Computed values

HfBrCl [P21/m] was studied in HSEsol, where its magnetic moment per atom equals 0.0 μB/atom.

Al1 Te1 Th1 [I4/mmm] was studied in DFT (PBE), where its magnetic moment per atom equals 0.0 μB/atom.

Within r2SCAN meta-GGA, PmMg14SnBi9 [P-1] (remark: 4f moments left out) is found to have a magnetic moment per atom of 0.0 μB/atom.

Hg1 O4 Rb2 Sn1 [P4/mmm] was studied in r²SCANh, where its magnetic moment per atom equals 0.0 μB/atom.

Within r²SCAN+rVV10, As1 H3 O6 Si1 [P6_3] is found to have a magnetic moment per atom of 0.0 μB/atom.

P2 S5 Sr2 Te1 [P1] was studied in r²SCAN+rVV10, where its magnetic moment per atom equals 0.0 μB/atom.

CdS2O7 [P1] was studied in r2SCAN meta-GGA, where its magnetic moment per atom equals 0.0 μB/atom.

Mg1 Na2 O4 Si1 [Pc] was studied in DFT (PBE), where its magnetic moment per atom equals 0.0 μB/atom.